Calculated properties

Formula & Symmetry & Case & Theory & Result \\
\hline
rhombohedral Cs2 K2 P2 Zn1 & R-3m & (11-20) in-plane biaxial strain of +0.75% & DFT-r2SCAN & strain energy 0.422 meV per atom; average of the two in-plane principal stresses (tension taken as positive) 0.230 GPa \\
monoclinic As1 Mg2 P3 Sn2 & C2 & (001) in-plane biaxial strain of +2.25% & DFT (LDA) & strain energy 7.121 meV per atom; average of the two in-plane principal stresses (tension taken as positive) 1.984 GPa \\
zinc-blende MgSe & - & +3% (001) biaxial strain, out-of-plane dimension fixed & r2SCAN+D3(BJ) & strain energy 14.96 meV per atom; average of the two in-plane principal stresses (tension taken as positive) 2.914 GPa \\
tetragonal Ge1 Si3 Sn2 & I-4m2 & +3% (001) biaxial strain, out-of-plane dimension fixed & DFT-r2SCAN & strain energy 20.63 meV per atom; average of the two in-plane principal stresses (tension taken as positive) 4.176 GPa \\
tetragonal At2 Cl2 Cs2 Pb1 & I4/mmm & under uniaxial strain of +2% in the [110] direction & BEEF-vdW & strain energy 1.175 meV per atom; σ (uniaxial, tension positive) 0.395 GPa \\
trigonal Ca1 Mg5 P4 & P-3m1 & (0001) in-plane biaxial strain of +0.8% & DFT-PBEsol & strain energy 1.160 meV per atom; average of the two in-plane principal stresses (tension taken as positive) 1.136 GPa \\
2H-WSe2 & - & [1-100], [11-20] shear strain component = +2.25% & rev-vdW-DF2 & strain energy 2.496 meV per atom; τ_shear 1.710 GPa \\
HfSnS2Se2 & Cm & -4.5% uniaxial strain along [001], other dimensions held & HSE06+D3(BJ) & strain energy 18.16 meV per atom; σ (uniaxial, tension positive) -5.801 GPa \\
triclinic Cl1 Cs1 H1 O1 Rb1 & P1 & +1.5% (001) biaxial strain, out-of-plane dimension fixed & DFT-r2SCAN & strain energy 1.607 meV per atom; average of the two in-plane principal stresses (tension taken as positive) 0.602 GPa \\
monoclinic Ag1 Cu1 Rb2 Se4 Zn2 & C2/m & under uniaxial strain of -2.4% in the [100] direction & DFT-PBEsol & strain energy 1.338 meV per atom; σ (uniaxial, tension positive) -0.690 GPa \\
hexagonal Ag1 Li1 Na1 Sb1 & P6_3mc & (0001) in-plane biaxial strain of +0.5% & DFT-PBEsol & strain energy 0.304 meV per atom; average of the two in-plane principal stresses (tension taken as positive) 0.452 GPa \\
K2BaSnI6 & R3 & +1.6% uniaxial strain along [11-20], other dimensions held & DFT-r2SCAN & strain energy 0.790 meV per atom; σ (uniaxial, tension positive) 0.321 GPa \\
monoclinic Al2 B1 N3 & Cc & +2% (100) biaxial strain, out-of-plane dimension fixed & DFT-PBEsol & strain energy 12.79 meV per atom; average of the two in-plane principal stresses (tension taken as positive) 11.14 GPa \\
stannite-type CuZn2InS4 & - & under uniaxial strain of +0.8% in the [110] direction & DFT-PBEsol & strain energy 0.328 meV per atom; σ (uniaxial, tension positive) 0.660 GPa \\
trigonal C4 Pt1 Si4 Sn1 & P3m1 & +1.5% (11-20) biaxial strain, out-of-plane dimension fixed & PET-OMat-S (machine-learned potential) & strain energy 7.214 meV per atom; average of the two in-plane principal stresses (tension taken as positive) 5.784 GPa \\
monoclinic Cl1 Cs5 F4 & C2/m & [100], [010] shear strain component = +3.38% & r2SCAN+D3(BJ)-ATM & strain energy 1.668 meV per atom; τ_shear 0.536 GPa \\
monoclinic Al3 As1 In1 Sb3 & Cm & +3% (001) biaxial strain, out-of-plane dimension fixed & SevenNet-0 (machine-learned potential) & strain energy 16.69 meV per atom; average of the two in-plane principal stresses (tension taken as positive) 2.778 GPa \\
orthorhombic Al1 B2 N3 & Imm2 & (010) in-plane biaxial strain of -1% & LAK & strain energy 3.657 meV per atom; average of the two in-plane principal stresses (tension taken as positive) -7.141 GPa \\
In2Al5As4Bi3 & R3m & -0.8% uniaxial strain along [1-100] & DFT-r2SCAN & strain energy 0.429 meV per atom; σ (uniaxial, tension positive) -0.603 GPa \\
hexagonal B1 C1 Na1 & P6_3/mmc & (0001) in-plane biaxial strain of -1.5% & TM & strain energy 8.327 meV per atom; average of the two in-plane principal stresses (tension taken as positive) -9.635 GPa \\
cubic Ca4 Po3 Te1 & Pm-3m & (001) in-plane biaxial strain of +3.6% & PET-MAD-S 1.6 (machine-learned potential) & strain energy 22.34 meV per atom; average of the two in-plane principal stresses (tension taken as positive) 2.660 GPa \\
Ga2B4As3Sb3 & P3m1 & +2% biaxial strain in the (0001) plane, other dimensions held & DFT-PBEsol & strain energy 10.36 meV per atom; average of the two in-plane principal stresses (tension taken as positive) 4.243 GPa \\
trigonal Cd3 Mg1 Se1 Te3 & P3m1 & under uniaxial strain of +1.5% in the [11-20] direction & LAK & strain energy 0.963 meV per atom; σ (uniaxial, tension positive) 0.594 GPa \\
orthorhombic Ga1 Mg2 N4 P1 & Pmn2_1 & (001) in-plane biaxial strain of +1.6% & DFT-PBEsol & strain energy 5.834 meV per atom; average of the two in-plane principal stresses (tension taken as positive) 5.157 GPa \\